Q: What does DFT (PBEsol) give for a substitutional gallium impurity at the magnesium site in wurtz-stannite Cu₂MgSiS₄ (1 out of 4)?
A: The substitution energy E_sub is 2.6 eV.

Q: What does hybrid DFT (HSE06) give for BiAgSrSe₃ (010) (P2₁/m) (6.3 Å thick film)?
A: The calculated E_g is 1.6 eV.

Task: estimate the LDA+SOC result for Fe₆ScGe₆ (P6/mmm) (remark: not the ground state).
Answer: net magnetic moment μ 0.6 μB per atom

Q: What does HISS give for As substituting for P in LiEuPSe4 (Ama2) (16.7% As)?
A: The electronic density of states near the Fermi level (within about 0.4 eV) is 0.000 states/eV per atom, the net spin magnetisation per cell is 42 μ_B and the largest single-site spin moment (m_max) is 6.963 μ_B.

Task: estimate the DFT (r2SCAN) result for BiAgSrBa (110) (F4̄3m) (8.6 Å thick film).
Answer: electron affinity 2.7 eV

Task: estimate the HISS result for MnCuSrGe₂ (100) (I4̄m2) (8.4 Å thick film).
Answer: electronic density of states near the Fermi level (within about 0.2 eV) 0.248 states/eV per atom, spin polarization around the Fermi energy 80.38 % and largest single-site spin moment (m_max) 4.239 μ_B

Q: What does DFT (LDA) give for HfTeHI (R3m)?
A: The m_h* (harmonic average over directions) is 0.574 m_0.

Q: What does DFT (PBEsol) give for Cu₄Pd₅ (110) (I4/mmm) (17.0 Å thick film)?
A: The vacuum work function is 5.1 eV.

Task: estimate the rVV10 result for VSe2H (R3m).
Answer: calculated E_g 0.8 eV

Task: estimate the DFT (r2SCAN) result for SnTiLaO₆ (I4̄) (remark: doubtful: the cell and its end members may not have kept one structure).
Answer: alloy formation enthalpy from the I4̄2m parent compounds LaTi₂O₆ and LaSn₂O₆ 6.890 meV/atom

Task: estimate the DFT (PBEsol) result for RbCs₂AsF₆ (110) (Fm3̄m) (10.0 Å thick film).
Answer: ionisation energy 5.0 eV

Q: What does hybrid DFT (HSE06) give for a film, in (110) orientation, of AgY₂Mg (ca. 10 Å thick, outermost silver exchanged for copper)?
A: The electronic density of states near the Fermi level (within about 0.2 eV) is 0.761 states/eV per atom.